First-principles data

SnSi₇C₈ (P4̄m2); DFT (PBEsol); incompressibility 209 GPa